{"formula": "KLiBr2", "sg": "No. 123", "xc": "r2SCAN", "remark": "doubtful: the cell and its end members may not have kept one structure", "energy of mixing from LiBr and KBr in the Fm-3m structure [meV/atom]": 134.5}